DFT results

O2Zr in No. 137, tetragonal structure, uniaxial tension along [100], other stresses relaxed by r2SCAN (remark: past the first instability in r2SCAN) -> d(Zr–O) of the most stretched bond at tensile strain ε = 2.5% 2.439 Å, d(Zr–O) of the most stretched bond at tensile strain ε = 5% 2.487 Å, d(Zr–O) of the most stretched bond at tensile strain ε = 7.5% 2.545 Å, d(Zr–O) of the most stretched bond at tensile strain ε = 10% 2.611 Å, d(Zr–O) of the most stretched bond at tensile strain ε = 12.5% 2.694 Å, d(Zr–O) of the most stretched bond at tensile strain ε = 15% 2.801 Å